Simulation summary

With r2SCAN+U, we obtain for LVPF (LiV(PO₄)F) (P-1, #2) an average deinsertion voltage Vav (100% of Li removed) of 3.82 V.